| Crystal | Symmetry | Theory | Volume [Å³/atom] |
|---|---|---|---|
| BiCdSbSn | I2<sub>1</sub>2<sub>1</sub>2<sub>1</sub>, no. 24 | PET-OMAD-S (machine-learned potential) | 35.6 |
| CoLaSi<sub>3</sub> | I4mm, no. 107 | r2SCAN meta-GGA | 16.7 |
| Sr2PdPtPb6 | Amm2 | HSE06 hybrid DFT | 29.2 |
| As<sub>4</sub>Ca<sub>4</sub>CdZn | Cm, no. 8 | DFT-LDA | 22.9 |